First-principles data

amorphous SiO2 with 4.1 Si-CH3 per nm², one impact of a neutral 25 eV Ar atom, incident along the surface normal, impact point 0.1 Å from the centre of the widest gap among the topmost atoms, path 1.83 Å from O at 1.7 Å below the top and 1.53 Å from O at 2.5 Å below the top, substrate at 0 K, depths relative to the highest host atom, positive downward
functional: r2SCAN molecular dynamics
remark: one trajectory, not a mean; a learned potential made the glass
projectile depth at 1.2 fs: -1.79 Å
projectile depth at 7.1 fs: -1.14 Å
projectile depth at 13 fs: -0.50 Å
projectile depth at 19 fs: 0.15 Å
projectile depth at 25.2 fs: 0.80 Å
projectile depth at 31.7 fs: 1.43 Å

fluorinated monoclinic HfO2 (-111) with 18.3 fluorine atoms per square nanometre, after 4.6 replacements per square nanometre of an O atom by 2 fluorine atoms, one impact of a neutral 25 eV Ar atom, θ = 0°, aim point 0.1 Å from the topmost Hf atom, impact parameters 1.35 Å to F at 1.2 Å above the top and 1.67 Å to F at 1.0 Å above the top, T = 0 K, depth positive below the host's topmost atom and negative above
functional: r2SCAN molecular dynamics
remark: one trajectory, not a mean
projectile depth at 42.8 fs: -1.98 Å
projectile depth at 53.2 fs: -2.56 Å
projectile depth at 64 fs: -3.16 Å
projectile depth at 74.9 fs: -3.77 Å

bare Si(100) p(2x2) slab with tilted dimers, one impact of a neutral 50 eV Xe atom, incident at 90° to the surface plane, undeflected path 1.79 and 0.84 Å from Si atoms at the top and 1.4 Å below it, respectively, target temperature 0 K, depth increasing inward from the highest host atom
functional: r2SCAN molecular dynamics
remark: one trajectory, not a mean
projectile depth at 1.3 fs: -3.74 Å
projectile depth at 8.9 fs: -3.09 Å
projectile depth at 16.5 fs: -2.44 Å
projectile depth at 24.1 fs: -1.79 Å
projectile depth at 31.9 fs: -1.14 Å
projectile depth at 40.1 fs: -0.50 Å

(110) face of tungsten, initially clean, with 14.2 O per nm² added, one impact of a neutral 25 eV Ar atom, θ = 0°, aim point 0.1 Å from the topmost W atom, impact parameters 1.59 Å to O at 1.2 Å above the top and 1.61 Å to O at 1.2 Å above the top, T = 0 K, depth positive below the host's topmost atom and negative above
functional: r2SCAN molecular dynamics
remark: one trajectory, not a mean
projectile depth at 44.3 fs: -2.12 Å
projectile depth at 54.9 fs: -2.76 Å
projectile depth at 65.2 fs: -3.40 Å
projectile depth at 75.4 fs: -4.04 Å